Calculated properties

Task: estimate the LAK on r2SCAN geometries result for an O atom (bonded to 2 In, 1 Ga and 1 Zn; 2.78 Å from the defect) at an O vacancy holding one H (charge +1; as H on metal; the missing O was bonded to 3 In and 1 Zn; nearest metals In at 2.1 Å, In at 2.1 Å, In at 2.5 Å, Zn at 2.7 Å and Ga at 3.1 Å) in InGaZnO4 quenched into the amorphous state at 3 K ps⁻¹ (remark: such values missed their lab check; a learned potential made the glass).
Answer: ¹⁷O quadrupole coupling C_Q (eQV_zz/h) -1.80 MHz